First-principles data

## Ba3Mg4La (P4/mmm), (110) surface, 14.6 Å film
r²SCAN+D3(BJ)-ATM results
density of states within about 0.2 eV of the Fermi level: 1.065 states/eV per atom

## CaHgSn (P63mc)
HSE06 results
density of states within about 0.2 eV of the Fermi level: 0.097 states/eV per atom